Computed values

* aqueous [WOCl(OH)3(H2O)]⁻, distorted octahedral, doublet: ωB97M-V/SMD//B3LYP-D4 with no outer waters spin population on W 0.96